Zr₆₂B₃₈ metallic glass (at.%) by DFT (r2SCAN) (remark: a learned potential made the glass) → vibrational specific heat (harmonic, T = 100 K) 0.187 J g⁻¹ K⁻¹, vibrational specific heat (harmonic, T = 150 K) 0.250 J g⁻¹ K⁻¹, vibrational specific heat (harmonic, T = 200 K) 0.292 J g⁻¹ K⁻¹, vibrational specific heat (harmonic, T = 250 K) 0.321 J g⁻¹ K⁻¹, vibrational specific heat (harmonic, T = 300 K) 0.341 J g⁻¹ K⁻¹, vibrational specific heat (harmonic, T = 400 K) 0.366 J g⁻¹ K⁻¹
a-Si₂₈Se₇₂ (at.%) by r2SCAN with HSE06's shift (remark: a learned potential made the glass; this method failed a lab check: Tauc gap, between like materials) → theoretical Tauc gap 2.284 eV
a-SiO₂–Y₂O₃ (85.1 mol% SiO₂, 14.9 mol% Y₂O₃) by r2SCAN+rVV10 (remark: a learned potential made the glass) → minimum thermal conductivity at 300 K (Cahill-Pohl model) 0.97 W/(m·K), high-temperature minimum thermal conductivity (Cahill model) 1.1 W/(m·K), longitudinal speed of sound 5.43 km s⁻¹, v_T 3.09 km s⁻¹
a-Ge₄₇Te₂₄S₂₉ (at.%) by r2SCAN+rVV10 (remark: a learned potential made the glass) → vibrational specific heat (harmonic, T = 500 K) 0.329 J g⁻¹ K⁻¹, vibrational specific heat (harmonic, T = 600 K) 0.331 J g⁻¹ K⁻¹